Calculations on C at the Σ9 symmetric tilt boundary with GB plane (114) and tilt axis [1-10] in bcc Mo (one solute per 0.84 nm² of boundary area) with r2SCAN (remark: this method missed its lab check) yield a solute binding energy at the most stable site relative to an interstitial site in bulk Mo, negative if bound of -2.74 eV.